First-principles data

We ran DFT-r2SCAN on tetragonal NiFeTi₆ (I4/mmm) and found that its orbital-resolved DOS at EF for Ti 3d (eV⁻¹ per Ti atom) is 0.94, its orbital-resolved DOS at EF for Fe 3d (eV⁻¹ per Fe atom) is 0.40 and its orbital-resolved DOS at EF for Ni 3d (eV⁻¹ per Ni atom) is 0.48. When tetragonal Fe₂PrSi₂ (I4/mmm) is calculated with DFT-r2SCAN, the orbital-resolved DOS at EF for Pr 5d (eV⁻¹ per Pr atom) is 0.30, the orbital-resolved DOS at EF for Fe 3d (eV⁻¹ per Fe atom) is 0.39 and the orbital-resolved DOS at EF for Si 3p (eV⁻¹ per Si atom) is 0.14. We ran r2SCAN+U on tetragonal TiAm₂O₄ (I4/mmm) and found that its orbital-resolved DOS at EF for Am 6d (eV⁻¹ per Am atom) is 0.013, its orbital-resolved DOS at EF for Am 5f (eV⁻¹ per Am atom) is 0.69, its orbital-resolved DOS at EF for Ti 3d (eV⁻¹ per Ti atom) is 0.072 and its orbital-resolved DOS at EF for O 2p (eV⁻¹ per O atom) is 0.028. We ran DFT-r2SCAN on monoclinic CoFe₇ (P2/m) and found that its orbital-resolved DOS at EF for Fe 3d (eV⁻¹ per Fe atom) is 0.59 and its orbital-resolved DOS at EF for Co 3d (eV⁻¹ per Co atom) is 0.30.